Computed values

Calculations on H as an interstitial at the interface of Al0.5Ga0.5As on GaAs(001) (1.56×10¹⁴ per cm²) with r2SCAN yield a ΔE$_{seg}$ (GaAs bulk → interface) of -0.07 eV, a ΔE$_{seg}$ (Al$_{0.5}$Ga$_{0.5}$As bulk → interface) of 0.04 eV and an impurity transfer energy from bulk GaAs to bulk Al$_{0.5}$Ga$_{0.5}$As of -0.11 eV. With r²SCAN with hybrid band edges, we obtain for amorphous Tm0.9La0.1O1.5 on Ga2AsSb (remark: a learned potential made the glass; this method failed its lab check; 4f levels left out) an electron injection barrier of 2.437 eV and a hole injection barrier of 2.782 eV. With r2SCAN, we obtain for the a-Ga$_{0.9}$Ti$_{0.1}$O$_{1.13}$N$_{0.28}$/GaAs insulator-semiconductor interface (remark: a learned potential made the glass; this method failed its lab check) an insulator density of 4.948 g/cc and an insulator's high-frequency relative permittivity ε$_∞$ of 4.007. With r²SCAN+rVV10 with HSE06 band edges, we obtain for P63/mmc InSe(0001) on R-3m La2GeI2(0001) an E$_v$(InSe) - E$_v$(La$_2$GeI$_2$) of -0.50 eV and an E$_c$(InSe) - E$_c$(La$_2$GeI$_2$) of -0.01 eV.